{"formula": "trigonal ordered MoS₀.₅Se₁.₅", "sg": "P3̄m1, No. 164", "case": "neutral antisite sulfur on the molybdenum sublattice (next to 3 S and 3 Se), 36-site supercell", "xc": "PBE+D3(BJ)", "mean outward shift of the defect site's first shell of neighbours [Å]": 0.058, "largest shift of a host atom [Å]": 0.159}
{"formula": "trigonal ordered MoSe₀.₅Te₁.₅", "sg": "P3m1, No. 156", "case": "neutral vacancy on the selenium sublattice, 24-site supercell", "xc": "rev-vdW-DF2", "mean outward shift of the defect site's first shell of neighbours [Å]": -0.027, "largest shift of a host atom [Å]": 0.036}
{"formula": "BiSbSeTe2", "sg": "R3m", "case": "neutral Te vacancy (next to 3 Bi), 35-atom cell", "xc": "PBE+D3(BJ)", "mean outward shift of the defect site's first shell of neighbours [Å]": -0.189, "largest shift of a host atom [Å]": 0.236}
{"formula": "monoclinic ordered Ta₀.₅Nb₁.₅VC₃", "sg": "C2/m, No. 12", "case": "neutral antisite vanadium on the niobium sublattice (site 1 of 2), 36-site supercell", "xc": "GGA-PBEsol", "mean outward shift of the defect site's first shell of neighbours [Å]": -0.049, "largest shift of a host atom [Å]": 0.055}
{"formula": "tetragonal ordered AlAs₀.₈Sb₀.₂", "sg": "I4̄m2, No. 119", "case": "neutral vacancy on the aluminum sublattice (site 2 of 3), 30-site supercell", "xc": "GGA-PBEsol", "mean outward shift of the defect site's first shell of neighbours [Å]": -0.180, "largest shift of a host atom [Å]": 0.222}
{"formula": "orthorhombic Zn₂CdO₃", "sg": "Cmc2₁, No. 36", "case": "neutral vacancy on the oxygen sublattice (site 2 of 3), 24-site supercell", "xc": "r²SCAN", "mean outward shift of the defect site's first shell of neighbours [Å]": -0.135, "largest shift of a host atom [Å]": 0.442}
{"formula": "γ-brass Cd₈Au₅", "case": "neutral vacancy on the cadmium sublattice (11-fold site), 26-site supercell", "xc": "GGA-PBE", "mean outward shift of the defect site's first shell of neighbours [Å]": -0.147, "largest shift of a host atom [Å]": 0.488}
{"formula": "tetragonal ordered Sn₀.₇₅Ge₀.₂₅", "sg": "P4̄m2, No. 115", "case": "neutral antisite tin on the germanium sublattice, (001)-oriented, in-plane biaxial strain of -1.6%, supercell size 32 atoms", "xc": "GGA-PBE", "mean outward shift of the defect site's first shell of neighbours [Å]": 0.136, "largest shift of a host atom [Å]": 0.136}
{"formula": "tetragonal ordered YSc₀.₅In₀.₅N₂", "sg": "I4/mmm, No. 139", "case": "neutral vacancy on the yttrium sublattice, 32-site supercell", "xc": "GGA-PBE", "mean outward shift of the defect site's first shell of neighbours [Å]": 0.100, "largest shift of a host atom [Å]": 0.169}
{"formula": "rhombohedral ordered AlP₀.₂As₀.₈", "sg": "R3m, No. 160", "case": "neutral antisite arsenic on the aluminum sublattice (site 1 of 5), 40-site supercell", "xc": "GGA-PBEsol", "mean outward shift of the defect site's first shell of neighbours [Å]": 0.124, "largest shift of a host atom [Å]": 0.142}
{"formula": "InGa4Al3Sb6As2", "sg": "Pm", "case": "neutral Sb vacancy (site 4 of 6), 32-atom cell", "xc": "GGA-PBEsol", "mean outward shift of the defect site's first shell of neighbours [Å]": -0.273, "largest shift of a host atom [Å]": 0.632}
{"formula": "trigonal VTa₂N₃", "sg": "P3, No. 143", "case": "neutral vacancy on the tantalum sublattice (site 4 of 4), 36-site supercell", "xc": "GGA-PBE", "mean outward shift of the defect site's first shell of neighbours [Å]": 0.059, "largest shift of a host atom [Å]": 0.177}
{"formula": "HfZrO4", "sg": "P-4m2", "case": "neutral Hf vacancy, 24-atom cell", "xc": "GGA-PBEsol", "mean outward shift of the defect site's first shell of neighbours [Å]": 0.063, "largest shift of a host atom [Å]": 0.262}
{"formula": "tetragonal PdPt₆Li", "sg": "P4/mmm, No. 123", "case": "neutral vacancy on the lithium sublattice, 32-site supercell", "xc": "GGA-PBE", "mean outward shift of the defect site's first shell of neighbours [Å]": -0.025, "largest shift of a host atom [Å]": 0.026}
{"formula": "Ge9Si", "sg": "R3m", "case": "neutral Ge vacancy (site 1 of 9), 30-atom cell", "xc": "GGA-PBEsol", "mean outward shift of the defect site's first shell of neighbours [Å]": -0.373, "largest shift of a host atom [Å]": 0.432}
{"formula": "PbMoO4", "sg": "C2/c", "case": "neutral Pb vacancy, 24-atom cell", "xc": "GGA-PBEsol", "mean outward shift of the defect site's first shell of neighbours [Å]": 0.230, "largest shift of a host atom [Å]": 0.690}
{"formula": "trigonal ordered CuIn₀.₅Al₀.₅Se₂", "sg": "P3̄m1, No. 164", "case": "neutral vacancy on the aluminum sublattice, 32-site supercell", "xc": "GGA-PBE", "mean outward shift of the defect site's first shell of neighbours [Å]": 0.132, "largest shift of a host atom [Å]": 0.723}
{"formula": "SnBiSbTe4", "sg": "R3m", "case": "neutral Sb vacancy, 28-atom cell", "xc": "rev-vdW-DF2", "mean outward shift of the defect site's first shell of neighbours [Å]": -0.012, "largest shift of a host atom [Å]": 0.199}
{"formula": "triclinic ordered WGe₀.₈Si₁.₂", "sg": "P1, No. 1", "case": "neutral vacancy on the germanium sublattice (site 1 of 4), 30-site supercell", "xc": "GGA-PBEsol", "mean outward shift of the defect site's first shell of neighbours [Å]": -0.054, "largest shift of a host atom [Å]": 0.206}
{"formula": "monoclinic ordered AsSbSe₁.₅Te₁.₅", "sg": "Cm, No. 8", "case": "neutral vacancy on the tellurium sublattice (site 2 of 3), 30-site supercell", "xc": "PBE+D3(BJ)", "mean outward shift of the defect site's first shell of neighbours [Å]": -0.211, "largest shift of a host atom [Å]": 0.314}
{"formula": "rhombohedral SnCdLi₂Ge₂", "sg": "R3m, No. 160", "case": "neutral vacancy on the cadmium sublattice, 24-site supercell", "xc": "GGA-PBEsol", "mean outward shift of the defect site's first shell of neighbours [Å]": -0.049, "largest shift of a host atom [Å]": 0.286}
{"formula": "tetragonal WGeSi", "sg": "I4mm, No. 107", "case": "neutral vacancy on the germanium sublattice, 27-site supercell", "xc": "GGA-PBEsol", "mean outward shift of the defect site's first shell of neighbours [Å]": -0.036, "largest shift of a host atom [Å]": 0.219}
{"formula": "tetragonal VZrF₆", "sg": "I4/mmm, No. 139", "case": "neutral antisite zirconium on the vanadium sublattice, 32-site supercell", "xc": "r²SCAN", "mean outward shift of the defect site's first shell of neighbours [Å]": 0.022, "largest shift of a host atom [Å]": 0.074}
{"formula": "orthorhombic ordered In₀.₇₅Ga₀.₂₅P₀.₂₅As₀.₇₅", "sg": "Pmm2, No. 25", "case": "neutral antisite arsenic on the indium sublattice (site 1 of 3), 32-site supercell", "xc": "GGA-PBEsol", "mean outward shift of the defect site's first shell of neighbours [Å]": -0.012, "largest shift of a host atom [Å]": 0.024}
{"formula": "hexagonal ReSnS₄", "sg": "P6̄m2, No. 187", "case": "neutral vacancy on the tin sublattice, 24-site supercell", "xc": "PBE+D3(BJ)", "mean outward shift of the defect site's first shell of neighbours [Å]": -0.059, "largest shift of a host atom [Å]": 0.086}
{"formula": "MgGeN2", "sg": "R-3m", "case": "neutral N vacancy, 28-atom cell", "xc": "GGA-PBEsol", "mean outward shift of the defect site's first shell of neighbours [Å]": 0.022, "largest shift of a host atom [Å]": 0.053}
{"formula": "trigonal SnSi₅C₆", "sg": "P31m, No. 157", "case": "neutral vacancy on the carbon sublattice (site 3 of 3), 36-site supercell", "xc": "r²SCAN", "mean outward shift of the defect site's first shell of neighbours [Å]": -0.031, "largest shift of a host atom [Å]": 0.484}
{"formula": "trigonal ordered Ga₀.₅Al₀.₅N", "sg": "P3m1, No. 156", "case": "neutral vacancy on the aluminum sublattice, 36-site supercell", "xc": "GGA-PBE", "mean outward shift of the defect site's first shell of neighbours [Å]": 0.247, "largest shift of a host atom [Å]": 0.256}
{"formula": "trigonal MoW₂", "sg": "P3̄m1, No. 164", "case": "neutral antisite molybdenum on the tungsten sublattice, 27-site supercell", "xc": "GGA-PBE", "mean outward shift of the defect site's first shell of neighbours [Å]": -0.002, "largest shift of a host atom [Å]": 0.003}
{"formula": "hexagonal RuW", "sg": "P6̄m2, No. 187", "case": "neutral vacancy on the ruthenium sublattice, 36-site supercell", "xc": "GGA-PBEsol", "mean outward shift of the defect site's first shell of neighbours [Å]": -0.006, "largest shift of a host atom [Å]": 0.052}
{"formula": "tetragonal Zr₂HfSiO₈", "sg": "I4̄, No. 82", "case": "neutral vacancy on the oxygen sublattice (3-fold site), 24-site supercell", "xc": "GGA-PBE", "mean outward shift of the defect site's first shell of neighbours [Å]": -0.055, "largest shift of a host atom [Å]": 0.131}
{"formula": "monoclinic PdPt₃Si₄", "sg": "Pm, No. 6", "case": "neutral vacancy on the platinum sublattice (site 1 of 3), 32-site supercell", "xc": "GGA-PBEsol", "mean outward shift of the defect site's first shell of neighbours [Å]": -0.096, "largest shift of a host atom [Å]": 0.224}